| Compound | Symmetry | Case | Method | Remark | Result |
|---|---|---|---|---|---|
| copper dialuminide | I4/mcm, #140 | Pd substitutional on Cu | r²SCAN + defect scattering theory | not checked against measurements | Δρ_0,avg/c in the dilute limit 1.29 μΩ cm per at.%; dilute-limit defect resistivity per at.% for current along a 1.32 μΩ cm per at.%; c-axis residual resistivity per atomic percent in the dilute limit 1.24 μΩ cm per at.% |
| monoclinic (P21/c) ZrO2 with Ti on 12.5% of the cation sites | - | clamped to the polar phase's (001) plane at -2% biaxial strain, in its own lowest orientation, one quasi-random Zr28Ti4O64 cell | r²SCAN+rVV10 | not checked against measurements | smallest pseudocubic lattice constant 4.916 Å; intermediate pseudocubic lattice constant 5.155 Å; longest pseudocubic lattice parameter 5.317 Å |
| aqueous reaction H2O2 + H10Si5 (SMILES [SiH2]1[SiH2][SiH2][SiH2][SiH2]1) → H2O + H10OSi5 (SMILES O1[SiH2][SiH2][SiH2][SiH2][SiH2]1) | - | undissociated molecules at 1 mol/L in pure water, no explicit solvent | ωB97M-V/SMD//B3LYP-D4 | checked against only a few measurements | Gibbs free energy of reaction at 25 °C -487.4 kJ/mol; reaction electronic energy -506.3 kJ/mol |
| gas-phase reaction PEt3 + HF → PEt2F + C2H6 | - | - | r²SCAN-D4//PBE0-D3(BJ) | not checked against measurements; the barrier from the reactants' complex may be much higher | ΔH^‡ at 298 K for one step, referenced to isolated reactants 220.7 kJ/mol |
| amorphous Si₃N₄ with surface densities of 4.3 NH₂ and 4.3 NH per nm² | - | reaction [C6H4N3]* + HfCl4 → Cl* + [C6H4N3]HfCl3 at a full inhibitor layer of benzotriazole (bound by benzotriazole + NH2* → C6H4N3* + NH3; 3.4 per nm²), less one molecule per cell,, 1.16 nm² cell | r²SCAN+rVV10 | not checked against measurements; its edge-sharing tetrahedra may be unusually reactive; one patch of a glass that a learned potential made; the slab has a lower form | ΔE_rxn (separated reactants → adsorbed products) -0.89 eV; reaction energy between isolated reactants and isolated products 0.25 eV |
| host O atom near the interface of a-SiO₂ on a-InGaZnO₄ (model 2) | - | 4.4 Å into the amorphous InGaZnO4 from interface 2, total charge +1, reaction: O-H → H on another O, sought towards the channel's middle | HSE06 | one path at one site in one model; not checked against measurements | E_a (forward) 0.91 eV; E_a,rev 0.03 eV; total-energy change from initial to final state 0.88 eV |
| bare Mo(110) | - | reaction MoO2Cl2 → MoO2Cl2* (between the inhibitors) at a full inhibitor layer of pivalic acid (bound by tBuCOOH → C5H9O* + O* + ½ H2; 2.6 per nm²), 1.54 nm² cell | rev-vdW-DF2//r²SCAN+rVV10 | not checked against measurements; the inhibitors move aside, over an unknown barrier | ΔE_rxn (separated reactants → adsorbed products) -1.92 eV |
| carbon-doped oxide (SiCOH) with one CH3 per Si (amorphous Si₂₂C₂₂O₃₃H₆₆ model) | - | reaction Si-CH3 + HCl → Si-Cl + CH4 of one molecule with one Si-CH3 bond, at one 1.85 Å bond picked for a low transition state, with the attacked Si bonded to 2 O and 2 C, and the leaving C to 3 H and 1 Si at angles of 111°, 111° and 113° to the bond | transition-state theory on r²SCAN+rVV10 | not checked against measurements; the glass is a bond-switching model; may be several orders of magnitude too high; no tunnelling or back reaction | log10 of the reaction rate constant k in s⁻¹ at 25 °C, starting from the molecular precursor state beside the bond -13.0; log₁₀ of the pseudo-first-order rate constant per bond in s⁻¹, in equilibrium with gas at 1 bar and 25 °C -15.1 |